Computed values

Task: estimate the r²SCAN+rVV10 result for one Kr atom in methyl-terminated OSG (SiCOH) with Me/Si ≈ 0.67 (Si27C18O45H54 cell) (at one cell's lowest site, centred 3.12 Å from the nearest atom of the undisturbed glass, closest contact Kr to H 3.15 Å, at rest) (remark: the glass is a bond-switching model).
Answer: Bader charge on Kr 0.00 e, max. glass-atom displacement 0.04 Å and glass strain energy 0.00 eV

Task: estimate the optB88-vdW//rev-vdW-DF2 result for the reaction Ir(MeCp)(chd)(g) + 9/4 (CH3)3CNH2(g) → Ir(s) + 75/8 C2H4(g) + 9/4 HCN(g) (chd: 1,3-cyclohexadiene) (remark: this method missed its lab check, putting depositions too far uphill).
Answer: ΔE_rxn (electronic) 9.24 eV, ΔG at 200 °C with each gas at 1 bar 1.63 eV, ΔG at 300 °C with each gas at 1 bar 0.23 eV and ΔG at 400 °C with each gas at 1 bar -1.15 eV

Q: What does HSE give for a missing Al atom paired with a B atom occupying an Al lattice site in AlN (in its lowest form at each charge) (remark: not checked against measurements)?
A: The ε(-1/-2) − E_VBM at ΔV/V = -1.5% (hydrostatic) is 2.437 eV, the ε(-1/-2) − E_VBM at ΔV/V = +1.5% (hydrostatic) is 2.368 eV, the defect level E(-1/-2) − E_v, (001) biaxial strain of -2% is 2.612 eV, the defect level E(-1/-2) − E_v, (001) biaxial strain of +2% is 2.141 eV, the defect level E(-1/-2) − E_v in the most stable orientation, uniaxially stressed along [100] to -1% strain is 2.451 eV and the defect level E(-1/-2) − E_v in the most stable orientation, uniaxially stressed along [100] to +1% strain is 2.354 eV.

Task: estimate the r²SCAN+rVV10//rev-vdW-DF2 result for CH2NH2* dissociation into CH2* + NH2* on the nitrogen-terminated (10-11) surface of ε-TaN (remark: not checked against measurements).
Answer: ΔE of reaction with adsorbates at infinite separation -1.44 eV

Task: estimate the scalar-relativistic PBE0 result for an isolated pair of neutral Mn and Au atoms (lowest electronic state found, relative to the separate atoms) (remark: not checked against measurements).
Answer: interaction potential at an internuclear distance of 1.3 Å 42.63 eV, interaction potential at an internuclear distance of 1.4 Å 27.59 eV, interaction potential at an internuclear distance of 1.5 Å 17.88 eV, interaction potential at an internuclear distance of 1.6 Å 10.81 eV, interaction potential at an internuclear distance of 1.8 Å 2.990 eV and interaction potential at an internuclear distance of 2 Å -0.367 eV

Task: estimate the r²SCAN+rVV10 result for an inhibitor layer of (dimethylamino)trimethylsilane (bound by SiMe3(NMe2) + H* → SiC3H9* + C2H7N) on hydroxylated rutile SnO2(110), with 4.7 terminal OH and 4.7 bridging OH per nm² (1.29 nm² cell) (remark: this method missed its lab check on layers' densities and losses; this layer may not form).
Answer: saturated surface coverage, with filling stopped when sites run out or the energy gain per further molecule is more than 0.5 eV below that of the first 2.3 molecules per nm²

Task: estimate the r²SCAN with semicore states result for a Zn atom (bonded to 4 O at 1.91 to 2.08 Å) in InGaZnO4 in a low-density amorphous state at 5.24 g/cm³ (defect-free, quenched sample 4) (remark: such values missed their lab check; a learned potential made the glass).
Answer: ⁶⁷Zn quadrupole coupling C_Q (eQV_zz/h) -8.3 MHz

Q: What does transition-state theory on ωB97M-V//PBE0-D3(BJ) give for the gas-phase reaction MgCp2 + NH3 → MgCp(NH2) + CpH (remark: not checked against measurements; the saddle lies below the separated products; the barrier from the reactants' complex may be much higher)?
A: The log10 of the pseudo-first-order rate constant in s⁻¹ at 100 Pa of co-reactant and 200 °C is -5.6, the log10 of the pseudo-first-order rate constant in s⁻¹ at 100 Pa of co-reactant and 300 °C is -4.0 and the log10 of the pseudo-first-order rate constant in s⁻¹ at 100 Pa of co-reactant and 400 °C is -2.8.

Task: estimate the ωB97M-V//ωB97X-D3(BJ) result for the gas-phase oxidative addition RhCl(PF3) + N2H4 → Rh(NH2)2Cl(PF3).
Answer: Eckart tunneling enhancement factor at 100 °C for the highest TS of the reaction on the triplet surface 2, Eckart tunneling enhancement factor at 200 °C for the highest TS of the reaction on the triplet surface 1.5, Eckart tunneling enhancement factor at 300 °C for the highest TS of the reaction on the triplet surface 1.3 and Eckart tunneling enhancement factor at 400 °C for the highest TS of the reaction on the triplet surface 1.2

Q: What does r²SCAN give for O-deficient site (V_O) with 2 H added, close to the a-Al2O3/a-InGaZnO4 interface (6.4 Å into the amorphous InGaZnO4 from interface 1) (remark: one site in one model; one charge is only metastable; the glass itself may hold the carrier; the passivant doesn't stay bonded at the defect; includes a wider rearrangement of the stack; its depth differs with its charge; the same calculation in HSE06 missed its lab check)?
A: The defect level (+4/+2) above E_V of a-InGaZnO4 is 1.65 eV.

Task: estimate the r²SCAN ΔSCF on r²SCAN+rVV10 geometries result for a surface W atom (bonded to 10 W, and to C and Co of the adsorbate; level with the adsorbate-free surface's top heavy atom) beside reacted CoCp(CO)2 (split into C6H5CoO (on W) and CO (on W)) on bare W(110) (coverage 0.88 per nm²) (remark: its lab check passed, but had no case like this; other products may be lower).
Answer: W 4f7/2 BE (vs. E_F, one-point calibration to experiment) 31.30 eV, W 4f7/2 binding energy shift relative to the substrate peak -0.09 eV, initial-state contribution to the W 4f7/2 core-level shift relative to the substrate peak -0.01 eV and screening component of the substrate-referenced tungsten 4f7/2 binding-energy shift -0.08 eV

Q: What does HSE06 ΔSCF on r²SCAN geometries give for a Ni interstitial defect in monoclinic HfO2 (space group P2_1/c) (charge 0, atom: O with 1 Ni at 1.87 Å and 3 Hf at 2.09 to 2.21 Å, 1.9 Å from the defect) (remark: such values missed their lab check)?
A: The ΔE_B(O 1s) relative to the same site in the perfect lattice is 0.73 eV and the ΔE_B(O 1s) relative to the perfect-crystal O site average is 0.47 eV.

Task: estimate the RPBE//rev-vdW-DF2 result for AlH(N,N′-dimethylacetamidinate) adsorbed on Al/Co-terminated CoAl(110) (Me-amd: N,N'-dimethylacetamidinate) (remark: the same calculation in rev-vdW-DF2 missed its lab check).
Answer: formation energy relative to Al(s), CH4(g), NH3(g) and H2(g) 2.67 eV

Q: What does HSE06-D3(BJ)//r²SCAN+rVV10 give for the reaction Al* + 3 F* + 3 HCOOH(g) → Al vacancy + Al(HCOO)3(g) + 3 HF(g) at a top Al atom (originally bonded to 5 F) on amorphous AlF3 (1.39 nm² cell) (remark: r2SCAN+rVV10 missed its lab check on which materials etch; one site of one small amorphous model)?
A: The ΔE_rxn per atom removed (overall reaction) is 3.77 eV.

Q: What does rev-vdW-DF2//r²SCAN+rVV10 give for the reaction O-H* + HfCp(NMe2)3 → O-Hf(NMe2)3* + CpH (HfCp(NMe2)3 = (cyclopentadienyl)tris(dimethylamido)hafnium) on OH/NH-covered β-Si3N4(0001), with 6.0 OH nm⁻² and 6.0 NH nm⁻² (1.50 nm² cell) (remark: not checked against measurements; the gaseous product is hardly bound there; the slab has a lower form)?
A: The ΔE, separated reactants → adsorbed products is -0.01 eV.

Task: estimate the transition-state theory on r²SCAN+rVV10 result for the reaction RuO4 → RuO3* + O* at a full inhibitor layer of acetic acid (bound by AcOH → C2H3O2* + ½ H2; 7.6 per nm²), less one molecule per cell, on bare Ru(0001) (1.57 nm² cell, gas at 10 Pa) (remark: not checked against measurements; with estimated vibrations).
Answer: k_B T² d ln k/dT for the reaction from the adsorbed state at 250 °C 0.84 eV, log10 of the attempt frequency for reaction from the adsorbed state in s⁻¹ at 250 °C 13.2, log10 of the surface reaction rate constant relative to the adsorbed state, k in s⁻¹, T = 250 °C 5.1, common logarithm of the rate coefficient for the reverse process (per second) at 250 °C 7.6 and log10 of the forward turnover frequency in s⁻¹ at 250 °C, neglecting the reverse reaction 4.2

Q: What does GGA-PBEsol give for w-AlN with 12.5% of the cation sites occupied by Mg and 12.5% by Zr (dopants filling adjacent c-planes in sequence) (stress-free, Al36Mg6Zr6N48 cell, single domain) (remark: the same calculation in r2SCAN+rVV10 missed its lab check)?
A: The piezoelectric strain constant d33 is 7.1 pm/V, the piezoelectric strain constant d31 is -3.0 pm/V, the piezoelectric strain constant d15 is -7.0 pm/V and the piezoelectric strain coefficient d33,f of a laterally clamped film, along c is 4.79 pm/V.

Q: What does PBEsol ΔSCF on r²SCAN+rVV10 geometries give for a C atom (bonded to 3 H and C; one of 9 alike) of gaseous tris(tert-butyl)aluminium (Al(tBu)3) (isolated molecule) (remark: its lab check passed, but lacked some of these elements)?
A: The E_B(C 1s) (E_vac = 0, calibrated to one experimental line) is 290.07 eV and the carbon 1s core-electron binding energy shift (ΔCEBE) from C bonded to 4 H in gaseous CH4 is -0.77 eV.

Task: estimate the r²SCAN result for an In atom (bonded to 5 O; 3.69 Å from the defect) (the higher in shift of 2 such) at an O vacancy holding one H (charge -1; as H on metal; the missing O was bonded to 1 In and 3 Zn; nearest metals Zn at 1.5 Å, Zn at 1.7 Å, Zn at 1.8 Å, Zn at 2.6 Å and Zn at 2.9 Å) in non-crystalline In-Zn oxide of metal composition In:Zn = 1:3 (remark: not checked against measurements; a learned potential made the glass; metals trap two of the electrons, and in HSE06 such forms are almost never as stable as charge +1; without the cell's charged background, about 0.2 eV higher per unit of positive charge; with the core hole its sign may differ).
Answer: initial-state contribution to the In 1s binding energy shift from the average over In atoms in the defect-free film 0.28 eV and ΔE_B(In 1s, initial state) with respect to the same site in the defect-free cell 0.05 eV

Task: estimate the GGA-PBEsol result for O_i diffusion in 3C-SiC (space group F-43m) (path: the lowest for long-range travel, charge 0) (remark: depends on the cell's size; not checked against measurements).
Answer: lowest principal component of the activation elastic dipole tensor, transition state minus the orientation average of the ground state (positive if the crystal expands) -9.2 eV, ΔP_2 (ΔP_1 ≤ ΔP_2 ≤ ΔP_3), principal values of the saddle-point elastic dipole minus the orientation-averaged ground-state dipole, positive = expansive 3.7 eV and largest principal value of the saddle-point elastic dipole tensor relative to the orientationally averaged ground-state dipole tensor (positive for lattice expansion) 7.6 eV

Q: What does CCSD(T)//ωB97X-D3(BJ) give for gas-phase SeOF fragmenting into SeF and atomic oxygen (remark: not checked against measurements)?
A: The energy required to break the bond at T = 0 K is 4.34 eV.

Task: estimate the GGA-PBEsol result for monoclinic HfO2 (space group P21/c) with 6.25% Si on the cation sublattice, the dopants stacked plane by plane in adjacent cation planes perpendicular to the c axis of the polar phase (stress-free, Hf30Si2O64 cell) (remark: not checked against measurements).
Answer: shortest lattice parameter of the pseudocubic cell 5.069 Å, b_pc (a_pc ≤ b_pc ≤ c_pc) 5.115 Å and longest cell edge in the pseudocubic setting 5.296 Å

Q: What does rev-vdW-DF2 give for SiBr(ads) on HfSi(210) (Si-term., b < c < a) (remark: this method missed its lab check; some starts fell apart, so it may be short-lived)?
A: The energy of formation from SiH4(g), HBr(g) and H2(g) is -1.50 eV.

Task: estimate the r²SCAN-D4//ωB97X-D3(BJ) result for the gas-phase electron-impact dissociative ionization e + VF4 → VF3⁺ + F + 2e (remark: not checked against measurements; a structure keeps a stray imaginary mode).
Answer: 0 K thermochemical limit for the reaction 14.70 eV